Computed values

SrBiGaO5 (C2/c) / DFT (r2SCAN) / band gap E_g neglecting spin-orbit coupling (r2SCAN): 1.62 eV